Calculated properties

With rev-vdW-DF2, we obtain for the band of the in-plane vibration of H bonded to three Mo (mixed with the up-and-down vibration of H bonded to three Mo; 2 modes per cell) at the reacting site after the step NH2* → NH* + H* (earlier: NH2 is adsorbed alone) on bare molybdenum (110) substrate (1.1 nm² cell) (remark: such values missed their lab check in r2SCAN+rVV10; the product may have lower forms) an ω_harm (intensity-weighted mean) of 766 cm^-1. With r²SCAN, we obtain for fluorine at the oxygen position paired with aluminum at the yttrium position in cubic Y2O3 (charge +1, on the Y site with 6 O at 2.25 to 2.33 Å, atom: F with 3 Y at 2.25 to 2.31 Å, 3 O at 2.77 to 2.86 Å and 1 Al at 2.91 Å, part of the defect) a ground-state q_Bader(F) of -0.85 e. With LAK on r2SCAN geometries, we obtain for an O atom (bonded to 2 Ga and 1 Zn at 1.88 to 2.03 Å) in amorphous Ga-Zn-O with Ga:Zn = 1:1 (defect-free, quenched sample 7) (remark: such values missed their lab check; a learned potential made the glass) a ¹⁷O quadrupole coupling constant (C_Q) of 5.86 MHz. With r2SCAN on HSE06 geometries, we obtain for scandium at the silicon position in 4H-SiC (4H polytype, charge 0, spin 1/2, on the quasi-cubic site of Si, about Cs symmetry, nucleus: C with 4 Si at 1.87 to 1.90 Å, 2.82 Å from the atom with the most spin, mean of 2 alike) (remark: in a test radical the isotropic part was over 25% off the all-electron value) an isotropic ¹³C hyperfine coupling constant of 14.7 MHz and an axial component b of the carbon-13 hyperfine tensor (A∥ = a + 2b) of 7.81 MHz. Calculations on F_i diffusion in rock-salt TaC (path: the lowest for long-range travel) with r²SCAN (remark: not checked against measurements) yield an Em of 1.16 eV, a volume of migration, defined as +∂Em/∂p of 0.9 Å3, a dE_m/dε for in-plane biaxial strain, (001) plane (ε > 0 in tension) of -31 meV/% and a strain coefficient of the migration energy under uniaxial tension along [100] of -13 meV/%. With PBEsol ΔSCF on r2SCAN geometries, we obtain for interstitial hydrogen paired with silicon at the lanthanum position in hexagonal La2O3 (charge +2, atom: O with 5 La at 2.40 to 2.79 Å, 3.7 Å from the defect) (remark: such values missed their lab check) an O 1s core-level shift relative to the same site in the perfect crystal of -0.07 eV and an O 1s core-level binding energy shift relative to the average over O sites in the perfect crystal of -0.33 eV. Calculations on the reactant complex of the gas-phase abstraction Ir(Me-amd)(CO)2 + OH → Ir(CH3NC(CH3)NCH2)(CO)2 + H2O (doublet; Me-amd: N,N'-dimethylacetamidinate) with ωB97M-V//ωB97X-D3(BJ) (remark: not checked against measurements) yield an enthalpy relative to the separated reactants at 298 K of -124.0 kJ mol⁻¹. Calculations on the reaction Si2H6(g) → SiH3* + SiH3* (dissociative adsorption; SiH3 goes to the Ga atom and SiH3 to the As atom) at two bonded surface atoms (bare Ga and bare As) on GaAs(110) clean surface (1.35 nm² cell) with HSE06-D3(BJ)//r2SCAN+rVV10 (remark: not checked against measurements) yield a reactant adsorption energy (negative if bound) of -0.62 eV and a reaction energy relative to the separated reactants of -1.31 eV.